First-principles data

MACE-MPA-0 (machine-learned potential) gives Sn6SSeTe4 [Cm] a volume of 36 Å³/atom. PBEsol gives tetragonal Cs3O4F [I4/mmm, #139] a volume of 23 Å³/atom. PBEsol gives orthorhombic Rb2I3BrF2 [Cmcm, #63] (Amm2 order with 50% unlike pairs) an energy of formation of -1.5 eV/atom. AM05 gives rhombohedral ZrIn3Bi3Te8 [R-3m, #166] (remark: doubtful: the gap is so narrow that the bands may be crossed or inverted) a theoretical band gap of 0.1 eV. r2SCAN-L gives Fe2Pd6Au [Fmmm] (spins alternating (110) planes) a net moment of 0.0 μB/atom. PBEsol predicts that monoclinic Fe2Y4Cd3 [P2/m, #10] (spins ferromagnetic) has a net moment of 0.3 μB/atom. SevenNet-l3i5 (machine-learned potential) gives SrMnSb [P4/nmm] (at 4.5 GPa) a bulk modulus of 45 GPa. PBEsol+DMFT predicts that cubic ZnCu6O8 [Fm-3m, #225] (-1.5% uniaxial strain along [111]) has a largest lasting moment of a d shell in the paramagnet of 0.386 μB, a largest instantaneous moment of a d shell of 0.883 μB and a mass enhancement of the quasiparticles of 2.860. PBEsol+SOC predicts that orthorhombic Al2GaPAs2 [Imm2, #44] has a theoretical smallest direct gap of 1.596 eV. MACE-MPA-0+D3(BJ) (machine-learned potential) gives rhombohedral Bi2SrS4 [R-3m, #166] a volume of 26 Å³/atom. PBEsol gives hexagonal RuAlMo4N2 [P-6m2, #187] (-1.5% uniaxial strain along [11-20], other dimensions held) a density of states within about 0.2 eV of the Fermi level of 0.616 states/eV per atom, an energy relative to the unstrained cell of 3.421 meV/atom and a uniaxial stress, positive in tension of -5.949 GPa. LDA predicts that monoclinic GaInS2Se [Cm, #8] has a theoretical smallest direct gap of 0.292 eV.